| compound | symmetry | system | functional | remark | result |
|---|---|---|---|---|---|
| ScVSb | - | (001) thin film, thickness t ≈ 13 Å (ordered-cell indices), Y substitution at the outermost Sc sites | AM05 | - | N(E) within ~0.2 eV of EF 0.859 states/eV per atom; spin polarisation near the Fermi level 2.24 %; largest atomic spin magnetic moment 0.436 Bohr magnetons |
| VMo4Si3 | - | (101) thin film, ~11 Å thick, indexed on the ordered crystal's axes | r²SCAN | - | N(E) within ~0.2 eV of EF 0.763 states/eV per atom |
| (110) Ta2WMn surface | Fm-3m, No. 225 | 8.8 Å slab | LDA | - | N(E) within ~0.2 eV of EF 0.936 states/eV per atom; spin polarisation near the Fermi level -1.84 %; largest atomic spin magnetic moment 1.495 Bohr magnetons |
| Fe2Pt2Ni5 | - | (100) film, about 12 Å thick (on the ordered crystal's own axes), with Co for the outermost Ni | r²SCAN | - | N(E) within ~0.2 eV of EF 0.778 states/eV per atom; spin polarisation near the Fermi level -63.99 %; largest atomic spin magnetic moment 3.050 Bohr magnetons |
| AuCu | Pm-3m | (110) surface, 8.6 Å film | WC | doubtful | N(E) within ~0.2 eV of EF 0.286 states/eV per atom |
| (110) RuCoGaGe surface | F-43m, No. 216 | 6.2 Å slab | HSEsol | - | N(E) within ~0.2 eV of EF 0.431 states/eV per atom |
| (001) TaIrSi surface | Pnma, No. 62 | 10.9 Å slab | LDA | - | N(E) within ~0.2 eV of EF 0.666 states/eV per atom |
| (10-10) LaIr surface | P63/mmc, No. 194 | 7.7 Å slab | TM | - | N(E) within ~0.2 eV of EF 0.472 states/eV per atom |